We ran EAM (force field) on Pd4Au3Al [I4/mmm] (remark: doubtful: it relaxed to a cell whose proportions differ from the given one's by over 8%; without LO-TO splitting) and found that its top zone-centre optical mode is 252 cm^-1.
When Ru2AgCu3 [Amm2] is calculated with DFT-PBEsol (remark: without LO-TO splitting), the top zone-centre optical mode is 238 cm^-1.
We ran PET-MAD-S 1.6+D3(BJ) (machine-learned potential) on InGaSSe [Pmn21] (remark: without LO-TO splitting) and found that its top zone-centre optical mode is 356 cm^-1.
We ran MACE-MPA-0 (machine-learned potential) on FeAl5 [Pmma] (remark: without LO-TO splitting) and found that its top zone-centre optical mode is 363 cm^-1.
We ran PET-OMAD-S (machine-learned potential) on HfAuIn [Cmcm] (remark: without LO-TO splitting) and found that its top zone-centre optical mode is 161 cm^-1.
When InGa2Te3 [Cm] is calculated with PET-OMat-S+D3(BJ) (machine-learned potential) (remark: without LO-TO splitting), the top zone-centre optical mode is 264 cm^-1.
We ran EAM (force field) on TiTaMo4 [Cmmm] (remark: without LO-TO splitting) and found that its top zone-centre optical mode is 283 cm^-1.
We ran MACE-MPA-0 (machine-learned potential) on Ca5MgS6 [C2/m] (remark: without LO-TO splitting) and found that its top zone-centre optical mode is 268 cm^-1.